Calculated properties

first intermediate in the aqueous cleavage of the Si-O bond of Si(OSiH3)2(NH2)-OSiH3 (a cluster model of silicon oxynitride) by acid hydrolysis with H3O⁺, 3 further explicit waters, etchant at 1 mol/L, associative path; at this point: adduct | B3LYP-D4/C-PCM | Si-O bond distance (bond to the leaving group) 1.637 Å